Computed values

HSE06 gives rhombohedral CsLaTe₂ [R3m] a heat of formation of -1.70 eV atom⁻¹.

PET-OMAD-S (machine-learned potential) gives monoclinic ordered In₀.₂₅Al₀.₇₅As₀.₂₅Sb₀.₇₅ [Cm] a heat of formation of -0.15 eV atom⁻¹.

r²SCAN gives tetragonal CrCu₈ [I4/mmm] a heat of formation of 0.07 eV atom⁻¹.

LDA gives monoclinic TiSn₃S₈ [P2/m] (remark: doubtful: it includes the strain energy of another functional's geometry) a heat of formation of -0.73 eV atom⁻¹.

SevenNet-0+D3(BJ) (machine-learned potential) gives a 2D sheet of monoclinic ordered PtS₁.₅Se₀.₅ [C2/m] (1 layer) a heat of formation of -0.29 eV atom⁻¹.

HSE06 gives rhombohedral ordered OsSi₀.₂₅Ge₀.₇₅ [R3] a heat of formation of -0.15 eV atom⁻¹.

HSE06 gives Co8Sn [I4/mmm] (remark: doubtful: it includes the strain energy of another functional's geometry) a heat of formation of -0.07 eV atom⁻¹.

LDA gives monoclinic CsBiN [C2/m] (remark: doubtful: it includes the strain energy of another functional's geometry) a heat of formation of -0.33 eV atom⁻¹.

LDA predicts that orthorhombic NiAgIn₂ [Imm2] (remark: doubtful: it includes the strain energy of another functional's geometry) has a heat of formation of -0.06 eV atom⁻¹.

HSE06+D3(BJ) predicts that a 2D sheet of triclinic SnAu₂F₈ [P1̄] (1 layer) (remark: doubtful: it includes the strain energy of another functional's geometry) has a heat of formation of -1.48 eV atom⁻¹.

r²SCAN gives tetragonal ScFe₄As₂ [P4₂/mnm] (remark: doubtful) a heat of formation of -0.40 eV atom⁻¹.

r2SCAN+D3(BJ) predicts that monoclinic Hf₄SnSe₉Te [Cm] has a heat of formation of -1.25 eV atom⁻¹.

rev-vdW-DF2 gives rhombohedral ordered Sb₂Se₀.₅Te₂.₅ [R3m] a heat of formation of -0.14 eV atom⁻¹.

PET-OMAD-S (machine-learned potential) predicts that monoclinic Pd₇InSb₂As₂ [C2/m] has a heat of formation of -0.38 eV atom⁻¹.

LDA predicts that orthorhombic MoSeTe [Imm2] (remark: doubtful: it includes the strain energy of another functional's geometry) has a heat of formation of -0.49 eV atom⁻¹.

HSE06 gives tetragonal La₂Ni₂Ga [P4/mbm] (remark: doubtful: it includes the strain energy of another functional's geometry) a heat of formation of -0.46 eV atom⁻¹.

HSE06 gives BaSr2PbO5 [P-42m] a heat of formation of -2.07 eV atom⁻¹.

MACE-MPA-0 (machine-learned potential) predicts that rhombohedral ordered Mg₀.₂Zn₀.₈O [R3m] has a heat of formation of -1.80 eV atom⁻¹.

optPBE-vdW gives tetragonal Fe₆Co₂PtNi [P4mm] (remark: doubtful: it includes the strain energy of another functional's geometry) a heat of formation of -0.02 eV atom⁻¹.

PET-OMat-S (machine-learned potential) predicts that orthorhombic Ce₂YCd₉ [Immm] has a heat of formation of -0.25 eV atom⁻¹.

PBEsol predicts that CoNi4 [C2/m] has a heat of formation of 0.00 eV atom⁻¹.

r2SCAN+rVV10 predicts that L21 ScNi₂Al has a heat of formation of -0.63 eV atom⁻¹.

HSE06 predicts that monoclinic Sr₂In₂Al [C2/m] (remark: doubtful: it includes the strain energy of another functional's geometry) has a heat of formation of -0.43 eV atom⁻¹.

r2SCAN-L gives Ca2PdPtAu2Al4 [Amm2] a heat of formation of -0.76 eV atom⁻¹.